Calculated properties

Fe7 In1 N2 in P4/mmm, #123 by HSE → calculated band gap 0.00 eV
LiCo2IO6 in R3, +1.5% biaxial strain in the (10-10) plane by HSE (remark: doubtful: the k-points may have missed a band edge, or a crossing of bands) → calculated band gap 2.01 eV
Co4P4Se3S in R3, on the lattice of Rh4P4Se3S by HLE16 → calculated band gap 0.38 eV
Mg2Cu3SbO6 in R-3c, -2.4% biaxial strain in the (10-10) plane, other dimensions held by HSE → calculated band gap 2.75 eV